amorphous HfO2/Al2O3 bilayer with both layers amorphous, interface #2 by r2SCAN meta-GGA (remark: one small model of the interface; the same calculation in HSE06 missed its lab check) -> VBM of a-HfO2 referenced to the VBM of a-Al2O3 -0.34 eV, conduction band offset (CBO) of amorphous Al2O3 relative to amorphous HfO2, positive if the Al2O3 CBM is higher 0.27 eV
a stack of pseudomorphic Si0.75Ge0.25 on Si(001), interface 2 by TASK (remark: the same calculation in HSE06 missed its lab check) -> valence band offset (VBM of Si0.75Ge0.25 less that of Si) 0.24 eV